crystal  symmetry  system  functional  remark  ΔE relative to R3m [meV per atom]
SiC  P63/mmc  -  PBEsol+D3(BJ)  doubtful: it includes the strain energy of another functional's geometry  647.6
2H-tungsten disulphide  P6₃/mmc  -  LDA  doubtful: it includes the strain energy of another functional's geometry  -1.43
4H-zinc sulphide  P6₃mc  P63mc symmetry prior to optimization  PET-OMat-S (machine-learned potential)  -  -0.01
PTO (PbTiO₃)  Amm2  -  MACE-MPA-0 (machine-learned potential)  -  -1.52
SiSn  Pm3̄m  -  revTPSS  doubtful: it includes the strain energy of another functional's geometry  146.5
MgZnO₂  R3̄m  -  PBE+D3(BJ)  -  -106.6
Cd₂SeTe  P3m1  -  r²SCAN  doubtful: it includes the strain energy of another functional's geometry  1.52
spinel MgGa2O4  Fd-3m  -  SevenNet-l3i5 (machine-learned potential)  -  -16.06
rhenium ditelluride (ReTe₂)  P6₃/mmc  -  MACE-MPA-0 (machine-learned potential)  doubtful: it includes the strain energy of another functional's geometry  -3.82
tetragonal BTO  P4mm  -  PET-OMat-S (machine-learned potential)  -  3.64
CdZnS₂  P3m1  -  r²SCAN  doubtful: it includes the strain energy of another functional's geometry  0.29
BiP  P63mc  -  GGA-PBEsol  -  179.3
STO (SrTiO₃)  Amm2  -  GGA-PBE  doubtful: it includes the strain energy of another functional's geometry  0.09